Computed values

DFT-r2SCAN run on Al diffusion in bulk fcc Cu (remark: this method missed its lab check) finished: vacancy-mediated migration barrier of substitutional Al on Cu sites, as an Al–vacancy pair = 0.76 eV
DFT-PBEsol run on Al diffusion along the coincidence interface of Cu(111) with Ta-terminated WC-type TaN(0001), matched at 4:3 surface cells, rotated by 30°, TaN strained by -0.6% and -0.6% (remark: the same calculation in r2SCAN missed its lab check; an idealized interface) finished: Em(Al_Cu–V_Cu) along [-101] = 0.57 eV, Em(Al_Cu–V_Cu) along [1-21] = 0.57 eV